[EAM (force field)] L10 PdAu: volume = 16 Å³ per atom